First-principles data

Crystal  Space group  Case  Functional  Remark  Result
diamond cubic elemental silicon  Fd3̄m  Geᵢ center, in its lowest form at each charge  r2SCAN meta-GGA  -  algebraically smallest eigenvalue of Pij, the elastic dipole tensor, in the 0 charge state (positive if the crystal expands) 4.3 eV; intermediate eigenvalue of the elastic dipole tensor in charge state 0 (positive for lattice expansion) 7.0 eV; P1 in the 0 charge state (elastic dipole principal values ordered P1 ≥ P2 ≥ P3, positive for dilatation of the crystal) 16.1 eV
Si-O bond breaking by HF₂⁻ (aqueous, SiO_xN_y cluster model Si(NHSiH₃)₂(OH)-OSiH₃)  -  3 further explicit waters, etchant at 1 mol/L, associative path  PBE0-D3(BJ)/SMD//B3LYP-D4  this method missed its lab check  effective activation Gibbs energy at 25 °C (maximum rise above the lowest preceding minimum, reactants included) 53.4 kJ/mol; log₁₀(k_TST/s⁻¹) per bond (25 °C, [etchant] = 1 M) 3.4